DFT results

At the PBE0-D3(BJ) level, gaseous BH2(NEt2) shows a total dipole moment of 2.06 D, a highest occupied molecular orbital (HOMO) energy of -7.33 eV, a theoretical HOMO–LUMO gap of 7.13 eV, a zero-point vibrational energy (ZPVE) of 425.1 kJ mol⁻¹, a standard-state entropy at 298 K of 354 J/(mol K) and a harmonic wavenumber of the strongest infrared band of 2640 1/cm.
At the ωB97X-D3(BJ) level, gaseous Rh(N(CH3)2)(CO)2 shows a magnitude of the dipole moment of 1.55 D.
At the ωB97M-V without VV10//ωB97X-D3(BJ) level, gaseous SeF2 (name: selenium difluoride) shows a permanent electric dipole moment of 2.06 D.
According to PBE0-D3(BJ), gaseous HBr has a dipole moment (magnitude) of 0.82 D, a highest occupied molecular orbital energy of -8.75 eV, a theoretical HOMO-LUMO gap of 8.07 eV, a zero-point vibrational energy (ZPVE) of 15.9 kJ mol⁻¹ and a Sm° (T = 298 K) of 199 J/(mol K).
At the ωB97X-D3(BJ) level, gaseous RuH(SiHCl2)(cymene) (cymene: p-cymene) shows a magnitude of the dipole moment of 4.60 D.
At the PBE0-D3(BJ) level, gaseous Si(OH)3 shows a total dipole moment of 1.44 D, a highest occupied molecular orbital (HOMO) energy of -5.88 eV, a theoretical HOMO–LUMO gap of 3.86 eV, a zero-point vibrational energy (ZPVE) of 110.5 kJ mol⁻¹, a standard-state entropy at 298 K of 319 J/(mol K) and a harmonic wavenumber of the strongest infrared band of 797 1/cm.
At the scalar-relativistic r2SCAN level, the Tc–La pair (neutral atoms, isolated) (sign convention: + for a positive La end, state: lowest found) shows a dipole moment function μ(R) at R = 0.8 Å of 4.30 D, a dipole moment function μ(R) at R = 0.9 Å of -2.44 D, a dipole moment function μ(R) at R = 1 Å of 1.82 D, a dipole moment function μ(R) at R = 1.1 Å of 0.77 D, a dipole moment function μ(R) at R = 1.2 Å of 0.50 D and a dipole moment function μ(R) at R = 1.3 Å of 0.77 D.
At the ωB97M-V without VV10//ωB97X-D3(BJ) level, gaseous Ti(NH2)2 (name: diamidotitanium) shows a permanent electric dipole moment of 0.73 D.
According to PBE0-D3(BJ), gaseous SiHCl3 has a total dipole moment of 0.80 D, a highest occupied molecular orbital (HOMO) energy of -9.41 eV, a theoretical HOMO–LUMO gap of 8.99 eV, a zero-point vibrational energy (ZPVE) of 37.0 kJ mol⁻¹, a standard-state entropy at 298 K of 315 J/(mol K) and a harmonic wavenumber of the strongest infrared band of 600 1/cm.
At the ωB97M-V without VV10//ωB97X-D3(BJ) level, gaseous CaI (name: calcium monoiodide) shows a permanent electric dipole moment of 4.37 D.
At the ωB97X-D3(BJ) level, gaseous Hf(OB(OSiH3)2)(CH3O)(MeCp)(CH3) shows a magnitude of the dipole moment of 3.24 D.
According to ωB97X-D3(BJ), gaseous GaF3 has a magnitude of the dipole moment of 0.02 D.
At the scalar-relativistic r2SCAN level, the Al–Pb pair (neutral atoms, isolated) (sign convention: + for a positive Pb end, state: lowest found) shows a dipole moment function μ(R) at R = 0.25 Å of 0.23 D, a dipole moment function μ(R) at R = 0.3 Å of 1.42 D, a dipole moment function μ(R) at R = 0.35 Å of 2.75 D, a dipole moment function μ(R) at R = 0.4 Å of 2.93 D, a dipole moment function μ(R) at R = 0.45 Å of 1.62 D and a dipole moment function μ(R) at R = 0.5 Å of -0.61 D.
At the scalar-relativistic r2SCAN level, an isolated pair of neutral Fe and Au atoms (lowest electronic state found, positive if the Au end is positive) shows a dipole moment function μ(R) at R = 1.4 Å of 0.43 D, a dipole moment function μ(R) at R = 1.5 Å of 0.30 D, a dipole moment function μ(R) at R = 1.6 Å of 0.19 D, a dipole moment function μ(R) at R = 1.8 Å of -0.15 D, a dipole moment function μ(R) at R = 2 Å of -0.58 D and a dipole moment function μ(R) at R = 2.2 Å of -1.09 D.
At the ωB97M-V without VV10//ωB97X-D3(BJ) level, gaseous TaMe5 (name: pentamethyltantalum) shows a permanent electric dipole moment of 1.44 D.
At the ωB97M-V without VV10//ωB97X-D3(BJ) level, gaseous Zr(CF3)Cl3 (name: trichloro(trifluoromethyl)zirconium) shows a permanent electric dipole moment of 1.99 D.
According to ωB97M-V without VV10//ωB97X-D3(BJ), gaseous AlCl2Br (name: bromodichloroaluminium) has a permanent electric dipole moment of 0.17 D.
At the ωB97M-V without VV10//ωB97X-D3(BJ) level, gaseous Ta(CF3)F4 (name: tetrafluoro(trifluoromethyl)tantalum) shows a permanent electric dipole moment of 0.74 D.
At the scalar-relativistic r2SCAN level, the K–Rb pair (neutral atoms, isolated) (sign convention: + for a positive Rb end, state: lowest found) shows a dipole moment function μ(R) at R = 1.2 Å of 0.03 D, a dipole moment function μ(R) at R = 1.3 Å of -0.70 D, a dipole moment function μ(R) at R = 1.4 Å of -0.39 D, a dipole moment function μ(R) at R = 1.5 Å of -0.08 D, a dipole moment function μ(R) at R = 1.6 Å of 0.15 D and a dipole moment function μ(R) at R = 1.8 Å of 0.44 D.
At the scalar-relativistic r2SCAN level, the Al–Cs pair (neutral atoms, isolated) (sign convention: + for a positive Cs end, state: lowest found) shows a dipole moment function μ(R) at R = 0.6 Å of 4.08 D, a dipole moment function μ(R) at R = 0.7 Å of 4.04 D, a dipole moment function μ(R) at R = 0.8 Å of 2.59 D, a dipole moment function μ(R) at R = 0.9 Å of 3.71 D, a dipole moment function μ(R) at R = 1 Å of 4.12 D and a dipole moment function μ(R) at R = 1.1 Å of 5.18 D.
According to scalar-relativistic r2SCAN, the Si–Pt pair (neutral atoms, isolated) (sign convention: + for a positive Pt end, state: lowest found) has a dipole moment function μ(R) at R = 2 Å of -0.78 D.
At the scalar-relativistic r2SCAN level, the Se–Ru pair (neutral atoms, isolated) (sign convention: + for a positive Ru end, state: lowest found) shows a dipole moment function μ(R) at R = 0.7 Å of -2.54 D, a dipole moment function μ(R) at R = 0.8 Å of -2.50 D, a dipole moment function μ(R) at R = 0.9 Å of -1.76 D, a dipole moment function μ(R) at R = 1 Å of -0.34 D, a dipole moment function μ(R) at R = 1.1 Å of -1.92 D and a dipole moment function μ(R) at R = 1.2 Å of -1.15 D.
At the ωB97M-V without VV10//ωB97X-D3(BJ) level, gaseous (SiF3)2O (name: hexafluorodisiloxane) shows a permanent electric dipole moment of 0.23 D and a static electronic polarizability (αxx + αyy + αzz)/3 of 6.64 Å³.
According to PBE0-D3(BJ), gaseous Si(vinyl)(NMe2)3 has a total dipole moment of 0.38 D, a highest occupied molecular orbital (HOMO) energy of -6.01 eV, a theoretical HOMO–LUMO gap of 5.77 eV, a zero-point vibrational energy (ZPVE) of 765.7 kJ mol⁻¹, a standard-state entropy at 298 K of 548 J/(mol K) and a harmonic wavenumber of the strongest infrared band of 2970 1/cm.